DFT results

hybrid DFT (HSE06) predicts that Hg2Zn3Se2STe2 (space group P1) (P1 order with 54% unlike pairs) (remark: doubtful: it includes the strain energy of another functional's geometry) has an energy relative to the Cm ordering with 46% unlike pairs of 1.171 meV/atom.